| compound | space group | case | method | result |
|---|---|---|---|---|
| WCTe | Cmc21 | - | LDA | density of states within about 0.2 eV of the Fermi energy 0.490 states/eV per atom |
| ErHf | P$\bar{6}$m2 | - | revPBE | net magnetization 1.2 Bohr magnetons per atom |
| KTlTe | Pnma | - | PET-MAD-S 1.6 (machine-learned potential) | min. optical phonon freq. at Γ (imag. as negative) 19.97 cm-1 |
| Sb2SeTe2 | - | sheet | PBE | calculated direct band gap 0.928 eV |